BeCdTe2 [Pna21], carriers: holes by HSE06 with spin-orbit coupling where it matters, averaged at 300 K, over all directions => HSE06 mean hole effective mass mh* 0.47 mₑ
Be3ZnSe4 [Pmm2] by HSE06 with spin-orbit coupling where it matters, averaged at 300 K, over all directions => HSE06 mean hole effective mass mh* 0.54 mₑ
Al2ZnTe4 [Pmn21], carriers: holes by HSE06 with spin-orbit coupling where it matters, averaged at 300 K, over all directions => HSE06 mean hole effective mass mh* 0.53 mₑ
Be2ZnMgTe4 [I-4] by HSE06 with spin-orbit coupling where it matters, averaged at 300 K, over all directions => HSE06 mean hole effective mass mh* 0.51 mₑ
HgCd7Te8 [F-43m] by HSE06 with spin-orbit coupling where it matters, averaged at 300 K, over all directions => HSE06 mean hole effective mass mh* 0.49 mₑ
Al2Zn2Te5 [C2], carriers: holes by HSE06 with spin-orbit coupling where it matters, averaged at 300 K, over all directions => HSE06 mean hole effective mass mh* 0.43 mₑ
Mg3SeS2 [Immm] by HSE06 with spin-orbit coupling where it matters, averaged at 300 K, over all directions => HSE06 mean hole effective mass mh* 0.71 mₑ